r²SCAN run on La₃CSb (Cmcm), (130)-oriented surface finished: vacuum work function = 2.9 eV
r²SCAN+rVV10 run on ZrPd₂ intermetallic (I4/mmm), (103)-oriented surface finished: vacuum work function = 4.2 eV
r²SCAN run on Zr₂SnC MAX phase (P6₃/mmc), (101̄0)-oriented surface finished: vacuum work function = 3.7 eV
r²SCAN run on tungsten molybdenum boride (WMoB) (Fmmm), (111)-oriented surface finished: vacuum work function = 4.2 eV
r²SCAN run on SmZn2 (Imma), (121) surface finished: vacuum work function = 3.5 eV
r²SCAN run on Fe₇Ga intermetallic (I4/mmm), (112)-oriented surface finished: vacuum work function = 4.1 eV
r²SCAN run on strontium palladium silicide (SrPd₄Si₂) (P4₂/mnm), (201)-oriented surface finished: vacuum work function = 3.6 eV
r²SCAN run on Ba4GaO (P21/m), (10-1) surface finished: vacuum work function = 2.3 eV
GGA-PBEsol run on La₄CoSn intermetallic (C2/m), (111̄)-oriented surface, no spin finished: vacuum work function = 2.6 eV
r²SCAN run on Hf2Zr2C3 (C2/m), (31-1) surface finished: vacuum work function = 3.4 eV
r²SCAN run on hafnium titanium carbide (HfTi₅C₃) (C2/m), (111̄)-oriented surface finished: vacuum work function = 4.5 eV
r²SCAN run on copper aluminum silicide (Cu₂AlSi₂) (P4/nmm), (111)-oriented surface finished: vacuum work function = 4.6 eV
r²SCAN run on Y2GeP (C2/m), (111) surface finished: vacuum work function = 2.7 eV
r²SCAN+rVV10 run on In₂Ga intermetallic (C2/m), (101)-oriented surface finished: vacuum work function = 4.0 eV
r²SCAN run on ZrFe₃ intermetallic (P6₃/mmc), (101̄0)-oriented surface finished: vacuum work function = 3.9 eV
r²SCAN run on gadolinium hafnium boride (GdHfB₄) (P6/mmm), (101̄3)-oriented surface finished: vacuum work function = 3.6 eV